formula, symmetry, functional, result
Al2TeS, C2/m, r2SCAN+D3(BJ), mean nearest-neighbour (NN) distance of tellurium for a coordination number of 3 2.642 angstrom; mean nearest-neighbour (NN) distance of sulfur for a coordination number of 3 2.347 angstrom
Au6Sb3Te2Se, Cm, PBEsol, mean nearest-neighbour (NN) distance of tellurium for a coordination number of 3 2.753 angstrom; mean nearest-neighbour (NN) distance of selenium for a coordination number of 3 2.695 angstrom
monoclinic K₂Na₂Cu₄TeSe₃, "Cm, No. 8", HSE06, mean nearest-neighbour (NN) distance of tellurium for a coordination number of 3 2.527 angstrom; mean nearest-neighbour (NN) distance of selenium for a coordination number of 3 2.428 angstrom
triclinic Al₄TeSe₃At₄, "P1, No. 1", r2SCAN+D3(BJ), mean nearest-neighbour (NN) distance of tellurium for a coordination number of 3 2.654 angstrom
SnPtS2TeSe, C2/m, r2SCAN+D3(BJ), mean nearest-neighbour (NN) distance of tellurium for a coordination number of 3 2.719 angstrom; mean nearest-neighbour (NN) distance of selenium for a coordination number of 3 2.586 angstrom
TiSn3Te8, P2/m, rVV10, mean nearest-neighbour (NN) distance of tellurium for a coordination number of 3 3.035 angstrom
orthorhombic In₂TeS, "Pmn2₁, No. 31", PBEsol, mean nearest-neighbour (NN) distance of tellurium for a coordination number of 3 2.851 angstrom
TiTeSe, Cm, r2SCAN+D3(BJ), mean nearest-neighbour (NN) distance of tellurium for a coordination number of 3 2.762 angstrom; mean nearest-neighbour (NN) distance of selenium for a coordination number of 3 2.547 angstrom
triclinic Sn₃STe₄Se, "P1, No. 1", rVV10, mean nearest-neighbour (NN) distance of tellurium for a coordination number of 3 3.127 angstrom
BiSb3S4TeSe, Cm, r2SCAN+D3(BJ), mean nearest-neighbour (NN) distance of tellurium for a coordination number of 3 2.950 angstrom; mean nearest-neighbour (NN) distance of selenium for a coordination number of 3 2.777 angstrom
GaAlSTeSe, P1, r2SCAN, mean nearest-neighbour (NN) distance of tellurium for a coordination number of 3 2.642 angstrom
triclinic NaBaAgSnTe₃S, "P1, No. 1", r2SCAN, mean nearest-neighbour (NN) distance of tellurium for a coordination number of 3 2.979 angstrom